Within PBEsol on r2SCAN+rVV10 geometries, rock-salt ZnO with 4 Be for Zn in 16 formula units (one quasi-random cell, stress-free, space group P1, pseudocubic axes a ≤ b ≤ c) (remark: not checked against measurements; the rock-salt cell is probably only metastable; the rock-salt cell is far from its ideal form; functionals give different forms of the rock-salt cell) is found to have a mean Born effective charge of O along a of -2.16 e, a mean Born effective charge of O along b of -2.14 e and a mean Born effective charge of O along c of -2.14 e. Within PBEsol on r2SCAN+rVV10 geometries, rutile TiO2 with 3 B for Ti and 1 interstitial B in 12 formula units (lowest arrangement found, stress-free, space group P1, the ideal rutile cell's axes a ≤ b) (remark: not checked against measurements; the rutile cell is partly reconstructed; the rutile cell can't hold a distortion that may lower it) is found to have a mean Born effective charge of O along a of -2.60 e, a mean Born effective charge of O along b of -2.32 e and a mean Born effective charge of O along c of -2.99 e.